Ca4PSe2Cl in I4/mmm by PBEsol -> K0 47 GPa